DFT results

r2SCAN meta-GGA gives the (111) Ti$_{3}$ZnC surface (Pm$\bar{3}$m) (top layer a half layer of C, then Ti$_{3}$Zn) a work function of 4.81 eV.
r2SCAN meta-GGA predicts that the (021) CuMg$_{5}$O$_{6}$ surface (C2/m) (top layer a half layer of O, then a half layer of Cu, a half layer of O and Mg) has a surface energy of 1.63 J/m².
HSE06 hybrid DFT gives a H–Ga defect pair (H$_\text{i}$–Ga$_\text{Mg}$) in MgO (Fm$\bar{3}$m) a metastable transition level above valence band (+2/+1) of 4.61 eV, a metastable transition level below conduction band (+2/+1) of 1.93 eV, a metastable transition level above valence band (+1/0) of 3.63 eV, a metastable transition level below conduction band (+1/0) of 2.92 eV, a metastable transition level above valence band (0/-1) of 6.48 eV and a metastable transition level below conduction band (0/-1) of 0.06 eV.
r2SCAN meta-GGA predicts that the (010) Ti$_{2}$BN surface (Cmcm) (top layer TiN, then TiN) has a work function of 2.68 eV.
r²SCAN+U predicts that the (110) Na$_{2}$TiCl$_{4}$ surface (Pbam) (top layer Na, then Cl) has a moment within spheres of topmost atoms (Ti) of 1.56 μB.
r2SCAN meta-GGA predicts that an isolated Mo impurity in alpha′-FeCo (remark: it replaces Fe) has a heat of solution at saturation of 1.15 eV, a change of volume of 4.1 Å³ per solute atom and a solute moment of 0.3 μB.
r²SCAN with HSE06 band edges predicts that O vacancy in ε-Ag2V4O11 (C2/m) (site 4i at 0.18 0 0.02, in equilibrium with the phases into which the crystal would decompose) (remark: further charges may be stable) has a formation energy with Fermi level in mid gap of 0.39 eV.
r2SCAN meta-GGA gives MnNb$_{3}$Se$_{6}$ (P6$_{3}$22) a formation energy of -1.05 eV per atom.
r²SCAN+U gives a neutral O vacancy (V$_\text{O}$) in Mn$_{2}$(PO$_{4}$)Cl (Pna2$_{1}$) (under O-rich growth conditions, 4a site at x = 0.23, y = 0.04, z = 0.35) a formation energy of 4.76 eV.
r2SCAN meta-GGA predicts that the (010) surface of Ca2MnGaO5 (Ima2) (ending in half a plane of O over O) has an outer atoms move out from slab middle (O) of -0.35 Å.
r2SCAN meta-GGA predicts that the (110) surface of FePt4 (I4/m) (ending in Pt over Pt and Pt) has a work function of 5.17 eV.
r2SCAN meta-GGA gives the (110) LuNi$_{4}$Cd surface (F$\bar{4}$3m) (top layer a half layer of Ni, then LuNi$_{2}$Cd) a tensile surface stress averaged over directions of 1.6 N/m.
HSE06 hybrid DFT gives the (100) Ba$_{2}$MgMoO$_{6}$ surface (Fm$\bar{3}$m) (top layer MgMoO$_{4}$, then O, from the bulk band edges) an ionization energy of 7.31 eV.
r²SCAN with HSE06 band edges predicts that N on the S site (N$_\text{S}$) in ordered BeSe$_{0.5}$S$_{0.5}$ (I$\bar{4}$2d) (remark: further charges may be stable) has a unpaired electrons (charge 0) of 1 and a unpaired electrons (charge -1) of 0.00.
r2SCAN meta-GGA gives the (010) Pd$_{5}$In$_{3}$ surface (Pbam) (top layer PdIn, then Pd) a work function of 4.49 eV.
r2SCAN meta-GGA predicts that the (111) surface of MgF2 (Pa-3) (ending in 3 F over Mg4F2) has an outer atoms move out from slab middle (F) of -0.02 Å.
HSE06 hybrid DFT predicts that the (101) RbNa$_{2}$NiO$_{2}$ surface (I4/mmm) (top layer a half layer of Rb, then Na, from the bulk band edges) (remark: The ionisation energy lies outside the usual range, so it may be wrong) has an ionization energy of 2.05 eV.
r²SCAN with HSE06 band edges gives Zr on La's site in La2ZnPtO6 (P21/c) (in the growth that favours it most) a formation energy with Fermi level in mid gap of 1.83 eV.
r²SCAN+U+rVV10 gives the (110) CoCl$_{2}$·H$_{2}$O surface (Pna2$_{1}$) (top layer Cl, then H, from the bulk band edges) an electron affinity of 4.51 eV.
r²SCAN+rVV10 predicts that an isolated Sn impurity in SrMnBi$_{2}$ (I4/mmm) (remark: it replaces Bi) has a heat of solution at saturation of 0.26 eV, a change of volume of -3.0 Å³ per solute atom and a solute moment of 0.1 μB.
r²SCAN with HSE06 band edges gives Si on B's site in Pb2B2O5 (P1) (site 1a at 0.2 0.35 0.01, in the growth that favours it most) (remark: further charges may be stable) a formation energy with Fermi level in mid gap of 0.07 eV.
r²SCAN+rVV10 with HSE06 band edges predicts that Hf on the Bi site (Hf$_\text{Bi}$) in BiF$_{5}$ (I4/m) has a unpaired electrons (charge +1) of 0.00, a unpaired electrons (charge 0) of 1 and a unpaired electrons (charge -1) of 0.00.
r²SCAN+U predicts that the (001) SrMo$_{2}$O$_{2}$(P$_{2}$O$_{7}$)$_{2}$ surface (P2$_{1}$/c) (top layer O, then O, P and O, from the bulk band edges) has an ionization energy of 8.10 eV.
r²SCAN with HSE06 band edges gives F on Se's site in Cu2ZnGeSe2S2 (Pmn21) (in the growth that favours it most) a formation energy with Fermi level at valence band top (charge +1) of 0.76 eV, a formation energy with Fermi level at valence band top (charge 0) of 1.79 eV and a formation energy with Fermi level at valence band top (charge -1) of 2.36 eV.